Calculated properties

When a surface Hf atom (bonded to 7 O and H; 2.0 Å below the adsorbate-free surface's top heavy atom) beside intact adsorbed trisilylamine on hydroxylated monoclinic HfO2(-111), with 2.3 terminal OH and 2.3 bridging OH per nm² (coverage 0.76 per nm²) is calculated with r2SCAN+rVV10, the min. Hf-O bond distance is 2.03 Å, the maximum Hf–O bond length is 2.27 Å and the Hf–H bond length is 2.09 Å. When a Ga atom (bonded to 5 O at 1.86 to 2.14 Å) in glassy InGaZnO$_{4}$ (defect-free, quenched sample 7) is calculated with LAK on r2SCAN geometries (remark: such values missed their lab check; a learned potential made the glass), the ⁷¹Ga NMR quadrupolar coupling parameter C_Q is 19.8 MHz. When the dissociation of adsorbed BHBr into adsorbed BBr and H on Mo(321) is calculated with harmonic transition-state theory on rev-vdW-DF2 (remark: this method missed its lab check on barriers; the barrier may be too low, as DFT didn't follow the whole path), the log10 of the forward rate constant in s⁻¹ at 200 °C is 9.0, the log10 of the forward rate constant in s⁻¹ at 300 °C is 9.7, the log10 of the forward rate constant in s⁻¹ at 400 °C is 10.2 and the common logarithm of the rate constant of the back reaction in s⁻¹ per site, at 300 °C and unit coverages is 3.3. When Si diffusion via vacancies in Ta$_{2}$C (No. 164) (on Ta's site, paired with a vacancy of Ta) is calculated with r²SCAN (remark: not checked against measurements), the solute–vacancy binding enthalpy at 0 K (positive when the pair is bound) is 1.10 eV. We ran PBEsol ΔSCF on r2SCAN+rVV10 geometries on a Si atom (bonded to 2 N and 2 C) of intact adsorbed SiMe2(NMe2)2 on bare RuAl(110) (coverage 1.00 per nm²) (remark: its lab check passed, but had no case like this; the hole is probably overscreened in this small cell) and found that its Si 2p3/2 BE (vs. E$_{F}$, one-point calibration to experiment) is 101.77 eV. We ran r2SCAN+rVV10 on polar orthorhombic (Pca21) HfO$_{2}$ with Y on 3.12% of the cation sites and Ta on 3.12% of the cation sites (stress-free, one quasi-random Hf30YTaO64 cell, lowest unconstrained path found for polarization reversal in 32 formula units) (remark: not checked against measurements) and found that its polarization switching barrier is 58.5 meV per formula unit. We ran LDA on antipolar orthorhombic ZrO$_{2}$ (space group Pbca) in which lanthanum substitutes for 3.12% of the cations and fluorine for 1.56% of the anions (stress-free, one quasi-random Zr31LaO63F cell) (remark: not checked against measurements) and found that its short lattice constant of the pseudocubic cell is 5.011 Å, its median of the three pseudocubic lattice parameters is 5.053 Å and its maximum pseudocubic lattice parameter is 5.222 Å. When $\mathrm{N_{i}}$ in 4H-SiC (No. 186) (net spin 1 μB at charge 0 and 0 μB at charge -1, in a metastable form at charge -1) is calculated with DD-r2SCAN (remark: such values missed their lab check), the vertical emission energy for radiative capture of an electron by the defect in charge state 0 is 0.16 eV, the Franck-Condon photoionization energy for electron release from charge -1 is 2.01 eV, the vertical photoluminescence energy for hole capture at charge -1 is 1.49 eV and the E$_{abs}$ for hole photoemission to the valence band from q = 0 (vertical) is 3.34 eV. We ran r2SCAN+rVV10//rev-vdW-DF2 on H$_{2}$ adsorbed on Rh(111) already carrying 11.9 O adatoms per square nanometre (1.01 nm² cell) (remark: the same calculation in rev-vdW-DF2 missed its lab check on clean surfaces; it may split as it lands; the slab's lower magnetic state isn't used) and found that its ΔE$_{ads}$ relative to the clean surface (positive = weaker adsorption) is 0.35 eV. When a freestanding (010)-oriented monoclinic Hf$_{0.5}$Zr$_{0.5}$O$_{2}$ (P21/c) thin film with a thickness of 8 cation layers (Hf and Zr in alternate planes, bare) is calculated with r2SCAN+rVV10 (remark: not checked against measurements), the cation layer 7–8 spacing (numbering from the higher-E$_{vac}$ side) is 2.398 Å. When HfI$_{4}$ adsorbate on a clean Cu$_{2}$O(111) substrate (coverage 0.81 per nm², intact) is calculated with r2SCAN+rVV10 (remark: partly dissociated, with a bond stretched by over 18%; the surface is metastable, as it has a lower form; at best metastable, as a reacted form is lower in r2SCAN+rVV10; a bond of the surface opens), the net charge of the adsorbed species by Bader partitioning is 0.51 e and the VL shift upon adsorption is 0.50 eV. We ran ωB97M-V/C-PCM//B3LYP-D4 on the Si–H bond-breaking reaction between the F⁻ anion and Si(OH)F$_{2}$-H with water as solvent (3 further explicit waters, etchant at 1 mol/L, an alternative to the lowest path found, associative path) (remark: this method missed its lab check) and found that its overall free-energy barrier ΔG‡ (25 °C, largest climb from the reactants or any earlier minimum) is 106.8 kJ mol⁻¹. When an O atom (neighbours Ga at 1.81 Å (which has 5 O), Ga at 1.90 Å (6 O), Ga at 2.23 Å (5 O)) in amorphous Ga2O3 (defect-free, quenched sample 3) is calculated with LAK ΔSCF on r2SCAN geometries (remark: not checked against measurements; a learned potential made the glass), the XPS chemical shift ΔE$_{b}$ of the O 1s level relative to its mean in the defect-free film is -1.10 eV. We ran r2SCAN+rVV10 on a Cl atom (bonded to 3 Ru of the surface; one of 2 alike) of reacted Cl2 (split into 2 × Cl (on Ru)) on pristine Ru(0001) (coverage 0.99 per nm²) (remark: other products may be lower) and found that its distance from Cl to the nearest surface Ru atom is 2.47 Å, its longest Cl–Ru bond length to the surface is 2.48 Å and its height along the surface normal, measured from the adsorbate-free slab's topmost heavy atom is 1.9 Å. We ran HSE06 on $\mathrm{V_{Ti}}$ in anatase TiO$_{2}$ (in its lowest form at each charge) (remark: a doubtful state; the supercell may bias an open shell's anisotropy; not checked against measurements) and found that its change in defect formation energy at -1.5% volumetric strain under hydrostatic deformation, charge state 0 is 130 meV, its formation energy at -2% (001) biaxial strain relative to the unstrained crystal, q = 0 is -51 meV, its change in defect formation energy at -1% strain under uniaxial stress along [100] for charge state 0, most favorable orientation is -1 meV and its change in defect formation energy at +1% strain under uniaxial stress along [100] for charge state 0, most favorable orientation is -62 meV. We ran r2SCAN+rVV10 on the reaction Al* + 3 F* + 2 HNMe2(g) → Al vacancy + AlF(NMe2)2(g) + 2 HF(g) at a top Al atom (originally bonded to 2 O and 2 F) on amorphous Al2O3 with 7.2 F per nm² (1.11 nm² cell) (remark: this method missed its lab check on which materials etch; one patch of a glass that a learned potential made; the surface is metastable, as it has a lower form) and found that its overall reaction energy per atom removed is 5.33 eV. We ran r2SCAN with HSE06 band edges on $\mathrm{Sb_{Sr}}$ in cubic SrTiO$_{3}$ (remark: a further charge may be stable) and found that its max. stable charge state q is 3 e and its lowest stable charge state is 1 e. We ran transition-state theory on PBE0-D3(BJ) on the gas-phase reaction W(NtBu)2(NMe2)2 + H2O → W(NtBu)2(NMe2)(OH) + HNMe2 (remark: not checked against measurements; the barrier from the reactants' complex may be much higher) and found that its log10(k$_{obs}$/s⁻¹) under pseudo-first-order conditions, 100 Pa co-reactant, 200 °C is -1.2, its log10(k$_{obs}$/s⁻¹) under pseudo-first-order conditions, 100 Pa co-reactant, 300 °C is -0.8 and its log10(k$_{obs}$/s⁻¹) under pseudo-first-order conditions, 100 Pa co-reactant, 400 °C is -0.4. We ran LDA on the AbA BcB CaC AbA BcB CaC AbA polytype of 7-layer WS$_{2}$ (sites lettered from the bottom, anions in capitals) (remark: not checked against measurements) and found that its in-plane lattice parameter a constrained to the monolayer value is 3.131 Å, its potential step (top vacuum minus bottom vacuum) is -475.1 mV and its vertical electric polarisation P_2D (upwards taken as positive) is -4.207 pC/m. When (cyclopentadienyl)tris(dimethylamido)hafnium adsorbed on a full inhibitor layer of 1,3-dimethylimidazol-2-ylidene (bound by IMe + H* → C5H9N2*; 0.7 per nm²) on amorphous SiO$_{2}$ with 4.1×10¹⁴ OH/cm² (1.45 nm² cell) is calculated with transition-state theory on optB88-vdW//r2SCAN+rVV10 (remark: not checked against measurements; one patch of a glass that a learned potential made; the slab has a lower form; with estimated vibrations), the log10[k$_{des}$,mol (s⁻¹)] at 150 °C is 10.6 and the log10[k$_{des}$,mol (s⁻¹)] at 250 °C is 12.5. We ran r2SCAN + T-matrix and Boltzmann transport on $\mathrm{S_{As}}$ in zinc-blende AlAs (No. 216) (charge +1, no free-carrier scattering) (remark: this method missed its lab check on dopants that give free carriers; the defect's scattering is probably a little low) and found that its lattice thermal conductivity at 300 K for a defect concentration of 1 × 10¹⁷ cm⁻³ is 100 W/m·K, its lattice component of the thermal conductivity at 300 K with 1 × 10¹⁸ defects per cm³ is 99.4 W/m·K, its κ$_{L}$ at 300 K with 1 × 10¹⁹ defects/cm³ is 91.4 W/m·K, its lattice thermal conductivity κ$_{L}$ (300 K, 1e20 defects/cm³) is 61.6 W/m·K and its 300 K lattice thermal conductivity at a defect density of 1E21 cm-3 is 27.1 W/m·K. When a two-atom system of uncharged Cr and Ge in free space (lowest electronic state found, head-on collision, by centre-of-mass energy) is calculated with scalar-relativistic MP2 (remark: not checked against measurements), the minimum approach distance at an energy of 1 eV is 1.889 Å, the minimum approach distance at an energy of 3 eV is 1.735 Å, the minimum approach distance at an energy of 10 eV is 1.506 Å, the minimum approach distance at an energy of 30 eV is 1.262 Å, the minimum approach distance at an energy of 100 eV is 0.996 Å and the minimum approach distance at an energy of 300 eV is 0.762 Å. When an O atom (neighbours In at 2.14 Å (which has 6 O), In at 2.20 Å (5 O), In at 2.23 Å (5 O), In at 2.31 Å (5 O)) in amorphous In-Ga-O with In:Ga = 3:1 (defect-free, quenched sample 3, 1 eV broadening, energy scale calibrated to ZnO's measured peak) is calculated with r2SCAN with half a core hole (remark: not checked against measurements; a learned potential made the glass), the oxygen K-edge photoabsorption cross section at peak 1 of 3 is 1.26 Mb, the X-ray absorption cross-section σ at the 2nd of 3 O K-edge peaks is 0.97 Mb and the O K-edge NEXAFS cross section at the 3rd of 3 maxima is 0.69 Mb. When polar orthorhombic (Pca21) ZrO2 with Bi on 12.5% of the cation sites and compensating vacancies on 3.12% of the O sites (stress-free, one quasi-random Zr28Bi4O62 cell, single domain, axis 1 the long one and 3 along the polarization as counted from fluorite) is calculated with r²SCAN (remark: not checked against measurements), the elastic constant C$_{44}$ is 73 GPa, the elastic constant C$_{55}$ is 42 GPa and the elastic constant C$_{66}$ is 88 GPa.